HSE06-D3//r²SCAN+rVV10 run on OH on unpassivated In0.5Ga0.5As(110), adsorbed as the whole molecule, 0.69 per square nanometre (remark: the same calculation in r2SCAN+rVV10 missed its lab check; the alloy is an ordered stand-in) finished: binding energy to the surface (negative if bound) = -2.49 eV
rev-vdW-DF2//r²SCAN+rVV10 run on AlHMe2 adsorbed on α-quartz SiO2(0001) with 9.7 geminal silanols per nm², adsorbed as the whole molecule, 0.70 per square nanometre (remark: the same calculation in r2SCAN+rVV10 missed its lab check; counts from the monomer, though the vapour can be largely dimers) finished: binding energy to the surface (negative if bound) = -1.07 eV
r²SCAN+rVV10 run on SiMe3(NEt2) adsorbed on W(110), with half a layer of O in threefold hollows (2×1), coverage 0.88 per nm², intact (remark: not checked against measurements) finished: binding energy to the surface (negative if bound) = -0.95 eV
r²SCAN+rVV10//rev-vdW-DF2 run on O2 adsorbed on (111)-oriented rhodium after prior adsorption of 1.9 C₅H₅ groups per nm², slab cell with a surface area of 1.57 nm² (remark: the same calculation in rev-vdW-DF2 missed its lab check on clean surfaces; the slab's lower magnetic state isn't used) finished: ΔE_ads (negative for stable adsorption) = -1.95 eV